{"compound": "In0.6875Ga0.3125As0.8125P0.1875/In0.3125Al0.6875As0.9375P0.0625 on a (001) InP substrate", "method": "HSE06+SOC", "conduction band offset E_c(In0.3125Al0.6875As0.9375P0.0625) − E_c(In0.6875Ga0.3125As0.8125P0.1875) [eV]": 0.826, "valence band offset E_v(In0.6875Ga0.3125As0.8125P0.1875) − E_v(In0.3125Al0.6875As0.9375P0.0625) [eV]": 0.245, "calculated band gap of In0.6875Ga0.3125As0.8125P0.1875 [eV]": 0.660, "calculated band gap of In0.3125Al0.6875As0.9375P0.0625 [eV]": 1.73}
{"compound": "GaAs1−xSbx (x = 0.625)/AlAs on a (110) AlAs0.875Sb0.125 substrate", "method": "HSE06+SOC", "conduction band offset E_c(AlAs) − E_c(GaAs0.375Sb0.625) [eV]": 0.0580, "valence band offset E_v(GaAs0.375Sb0.625) − E_v(AlAs) [eV]": 1.31, "calculated band gap of GaAs0.375Sb0.625 [eV]": 0.579, "calculated band gap of AlAs [eV]": 1.95}
{"compound": "Zn0.5Cd0.5Se0.5Te0.5/MgSe1−xTex (x = 0.375) on a (110) GaSb substrate", "method": "HSE06+SOC", "conduction band offset E_c(MgSe0.625Te0.375) − E_c(Zn0.5Cd0.5Se0.5Te0.5) [eV]": 0.732, "valence band offset E_v(Zn0.5Cd0.5Se0.5Te0.5) − E_v(MgSe0.625Te0.375) [eV]": 0.668, "calculated band gap of Zn0.5Cd0.5Se0.5Te0.5 [eV]": 1.44, "calculated band gap of MgSe0.625Te0.375 [eV]": 2.84}
{"compound": "In0.5Ga0.5As0.9375Sb0.0625/Al0.625Ga0.375As0.375Sb0.625 on InP(001)", "method": "HSE06+SOC", "conduction band offset E_c(Al0.625Ga0.375As0.375Sb0.625) − E_c(In0.5Ga0.5As0.9375Sb0.0625) [eV]": 0.988, "valence band offset E_v(In0.5Ga0.5As0.9375Sb0.0625) − E_v(Al0.625Ga0.375As0.375Sb0.625) [eV]": -0.166, "calculated band gap of In0.5Ga0.5As0.9375Sb0.0625 [eV]": 0.562, "calculated band gap of Al0.625Ga0.375As0.375Sb0.625 [eV]": 1.38}
{"compound": "In0.375Ga0.625As/In0.5625Al0.4375P on In0.125Ga0.875As(001)", "method": "HSE06+SOC", "conduction band offset E_c(In0.5625Al0.4375P) − E_c(In0.375Ga0.625As) [eV]": 0.576, "valence band offset E_v(In0.375Ga0.625As) − E_v(In0.5625Al0.4375P) [eV]": 0.811, "calculated band gap of In0.375Ga0.625As [eV]": 0.792, "calculated band gap of In0.5625Al0.4375P [eV]": 2.18}
{"compound": "In0.8125Ga0.1875As0.6875P0.3125/In0.25Al0.6875Ga0.0625As0.875P0.125 on a (001) InP substrate", "method": "HSE06+SOC", "conduction band offset E_c(In0.25Al0.6875Ga0.0625As0.875P0.125) − E_c(In0.8125Ga0.1875As0.6875P0.3125) [eV]": 0.755, "valence band offset E_v(In0.8125Ga0.1875As0.6875P0.3125) − E_v(In0.25Al0.6875Ga0.0625As0.875P0.125) [eV]": 0.229, "calculated band gap of In0.8125Ga0.1875As0.6875P0.3125 [eV]": 0.728, "calculated band gap of In0.25Al0.6875Ga0.0625As0.875P0.125 [eV]": 1.71}
{"compound": "GaSb/In0.125Al0.875As on In0.5625Al0.4375As(001)", "method": "HSE06+SOC", "conduction band offset E_c(In0.125Al0.875As) − E_c(GaSb) [eV]": -0.196, "valence band offset E_v(GaSb) − E_v(In0.125Al0.875As) [eV]": 1.19, "calculated band gap of GaSb [eV]": 0.661, "calculated band gap of In0.125Al0.875As [eV]": 1.65}
{"compound": "InAs1−xSbx (x = 0.125)/AlAs1−xSbx (x = 0.5) on a (001) GaSb substrate", "method": "HSE06+SOC", "conduction band offset E_c(AlAs0.5Sb0.5) − E_c(InAs0.875Sb0.125) [eV]": 1.05, "valence band offset E_v(InAs0.875Sb0.125) − E_v(AlAs0.5Sb0.5) [eV]": 0.133, "calculated band gap of InAs0.875Sb0.125 [eV]": 0.135, "calculated band gap of AlAs0.5Sb0.5 [eV]": 1.32}
{"compound": "InAs0.3125P0.6875/ZnTe on InAs(110)", "method": "HSE06+SOC", "remark": "this method failed a lab check: barrier for electrons", "conduction band offset E_c(ZnTe) − E_c(InAs0.3125P0.6875) [eV]": 1.40}
{"compound": "In0.75Ga0.25As0.8125Sb0.1875/AlAs1−xSbx (x = 0.875) on a (001) InAs substrate", "method": "HSE06+SOC", "conduction band offset E_c(AlAs0.125Sb0.875) − E_c(In0.75Ga0.25As0.8125Sb0.1875) [eV]": 1.27, "valence band offset E_v(In0.75Ga0.25As0.8125Sb0.1875) − E_v(AlAs0.125Sb0.875) [eV]": 0.0648, "calculated band gap of In0.75Ga0.25As0.8125Sb0.1875 [eV]": 0.164, "calculated band gap of AlAs0.125Sb0.875 [eV]": 1.50}
{"compound": "ZnxCd1−xSe (x = 0.0625)/Hg0.0625Cd0.0625Mg0.875Se on a (001) Zn0.375Cd0.625Se substrate", "method": "HSE06+SOC", "conduction band offset E_c(Hg0.0625Cd0.0625Mg0.875Se) − E_c(Zn0.0625Cd0.9375Se) [eV]": 0.832, "valence band offset E_v(Zn0.0625Cd0.9375Se) − E_v(Hg0.0625Cd0.0625Mg0.875Se) [eV]": 0.639, "calculated band gap of Zn0.0625Cd0.9375Se [eV]": 1.38, "calculated band gap of Hg0.0625Cd0.0625Mg0.875Se [eV]": 2.85}
{"compound": "Si1−xGex (x = 0.21875)/Si1−xGex (x = 0.4375) on a (001) Si0.75Ge0.25 substrate", "method": "HSE06+SOC", "conduction band offset E_c(Si0.5625Ge0.4375) − E_c(Si0.78125Ge0.21875) [eV]": 0.127, "valence band offset E_v(Si0.78125Ge0.21875) − E_v(Si0.5625Ge0.4375) [eV]": -0.215, "calculated band gap of Si0.78125Ge0.21875 [eV]": 1.02, "calculated band gap of Si0.5625Ge0.4375 [eV]": 0.936}